Calculated properties

crystal  system  functional  remark  I_IR per cell (E ⊥ surface) [km/mol]
H-terminated Ge(100)-(2×1) (one H per dimer atom)  band of the skeletal bend at Ge bonded to three Ge and N (mixed with the torsion of CH3 bonded to N; motion of the slab's own bonds; one mode per cell) at the reacting site after the step Ge-H* + SiMe3(NMe2) → Ge-NMe2* + SiHMe3, 1.3 nm² surface cell  rev-vdW-DF2  not checked against measurements; the product may have lower forms  0.0